First-principles data

W3Ge4 in I4/mmm, #139 by PET-OMAD-S (machine-learned potential) => ΔEf 0.0 eV per atom